DFT results

According to TM, CaSiGeO5 (C2/c) (remark: doubtful: it includes the strain energy of another functional's geometry) has an enthalpy of mixing ΔH_mix from the C2/c end members CaGe2O5 and CaSi2O5 of -30.99 meV/atom.